Computed values

LiBa3SrB3N6 in R-3m
functional: DFT-HSE06
remark: doubtful: the cell and its end members may not have kept one structure
ΔH_mix relative to LiSr4B3N6 (Im-3m) and LiBa4B3N6 (Im-3m): 0.548 meV/atom

Zr5N5O2 in C2/m
functional: BLYP
N(E) within ~0.4 eV of EF: 0.126 states/eV per atom

TiCoGe in P6_3mc, (10-10)-oriented surface, 10.3 Å film
functional: DFT-r2SCAN
average nearest-neighbor distance: 2.390 Å
slab thickness between the outermost nuclei: 9.235 Å
minimum atomic pair distance r_min: 2.332 Å

chalcopyrite CuBSe2 in I-42d, Cr substituting for Cu, 1 in 8
functional: DFT-PBEsol
net spin magnetic moment per cell: 5.002 μB
largest single-site spin moment (m_max): 3.796 μB